Simulation summary

monoclinic hafnium oxide, oxygen vacancy adjacent to substitutional titanium on the hafnium site, oxygen site having 3 hafnium neighbours, mean distance 2.08 Å, excess of spin-up over spin-down worth 0 μB at charge +2 and 1 μB at charge +1
functional: r²SCAN
remark: such values missed their lab check
0 K emission peak width (FWHM) for capture of a CBM electron by the +2 charge state: 0.51 eV

cubic C (carbon) in Fd$\bar{3}$m, substitutional lithium, net magnetization 3 μB (q = 0), 2 μB (q = -1)
functional: HISS
remark: the spin is unsure; a lower electronic state was found; such values missed their lab check
0 K emission peak width (FWHM) for capture of a CBM electron by the 0 charge state: 0.28 eV
PL band width W(0 K) for hole capture by the -1 state: 0.17 eV